First-principles data

crystal; symmetry; theory; result
In2Al5N4As3; Cm; OFR2; E_form -0.61 eV atom⁻¹
ZrTaAu8; Cmmm; r²SCAN; density of electronic states g(E) within roughly 0.2 eV on either side of the Fermi level 0.476 states/eV per atom